Computed values

SiC4N4H10 [C2/c]
functional: r2SCAN
calculated band gap: 3.8 eV

MgHg₂CdTe₄ [I4̄, No. 82]
functional: HSE06
calculated band gap: 1.1 eV

beta-barium fluorozirconate
functional: HSE06
calculated band gap: 8.6 eV

GaSiTe [R-3m]
functional: r²SCAN+D4
calculated band gap: 0.9 eV

CaHg2Se3 [Imm2]
functional: HSE06
calculated band gap: 1.2 eV

GeNb₂O₆ [Cc, No. 9]
functional: DD-r²SCANH with spin-orbit coupling
calculated band gap: 3.1 eV

CdAs₂O₆ (cadmium metaarsenate) [P3̄1m, No. 162]
functional: DD-r²SCANH with spin-orbit coupling
calculated band gap: 5.4 eV

Ba₂AmZrO₆ [P4/mmm, No. 123]
functional: HSE06
calculated band gap: 2.5 eV